Formula	System	Theory	Remark	Result
antiparallel bilayer of WSe2 in AbA AcA stacking	sites lettered from the bottom, anions in capitals	r2SCAN+rVV10	not checked against measurements	ΔE relative to AbA BaB stacking 72.33 meV per unit cell; interlayer separation measured between the facing planes of atoms 3.853 Å
bilayer of MoSSe (S-Mo-Se from the bottom) in AbA AcA stacking	sites lettered from the bottom, anions in capitals	LDA	not checked against measurements	ΔE relative to AbA BaB stacking 72.66 meV per unit cell; interlayer separation measured between the facing planes of atoms 3.667 Å; potential step (top vacuum minus bottom vacuum) 1371.1 mV
a bilayer of WSSe (Se-W-S from the bottom) on MoSSe (S-Mo-Se from the bottom) with its upper layer shifted 1/6 of the cell's long diagonal from AbA AcA stacking	sites lettered from the bottom, anions in capitals, strained to a common lattice, AbA BaB is at 1/3	r2SCAN+rVV10	not checked against measurements	ΔE relative to AbA BaB stacking 43.75 meV per unit cell; interlayer separation measured between the facing planes of atoms 3.621 Å; potential step (top vacuum minus bottom vacuum) 45.8 mV
bilayer of WSSe (S-W-Se from the bottom) midway between AbA BaB and AbA CbC stacking	sites lettered from the bottom, anions in capitals	rev-vdW-DF2	not checked against measurements; sensitive to the choice of valence shells	ΔE relative to AbA BaB stacking 24.06 meV per unit cell; interlayer separation measured between the facing planes of atoms 3.255 Å
a bilayer of MoSSe (S-Mo-Se from the bottom) on WSe2 in AbA CbC stacking	sites lettered from the bottom, anions in capitals, strained to a common lattice	LDA	not checked against measurements	ΔE relative to AbA BaB stacking 28.07 meV per unit cell; interlayer separation measured between the facing planes of atoms 3.056 Å; potential step (top vacuum minus bottom vacuum) 537.9 mV; interlayer shear mode (SM) frequency for rigid layers 13.8 cm⁻¹; layer-breathing phonon frequency with the layers treated as rigid 25.8 cm⁻¹
bilayer of H-WSTe (Te-W-S from the bottom) on MoSe2 in AbA AcA stacking	sites lettered from the bottom, anions in capitals, strained to a common lattice	optB86b-vdW	not checked against measurements; sensitive to the choice of valence shells	ΔE relative to AbA BaB stacking 81.63 meV per unit cell; interlayer separation measured between the facing planes of atoms 3.921 Å
antiparallel bilayer of H-WTe2 on H-MoTe2 in AbA CbC stacking	sites lettered from the bottom, anions in capitals, strained to a common lattice	r2SCAN+rVV10	not checked against measurements	ΔE relative to AbA BaB stacking 38.42 meV per unit cell; interlayer separation measured between the facing planes of atoms 3.733 Å; potential step (top vacuum minus bottom vacuum) 34.4 mV; interlayer shear mode (SM) frequency for rigid layers 8.3 cm⁻¹; layer-breathing phonon frequency with the layers treated as rigid 20.2 cm⁻¹; bottom-to-top interlayer electron transfer Δn -0.97 ×10¹² cm⁻²
antiparallel bilayer of WS2 with its upper layer shifted 7/12 of the cell's long diagonal from AbA AcA stacking	sites lettered from the bottom, anions in capitals, AbA BaB is at 1/3	r2SCAN+rVV10	not checked against measurements	ΔE relative to AbA BaB stacking 21.05 meV per unit cell; interlayer separation measured between the facing planes of atoms 3.253 Å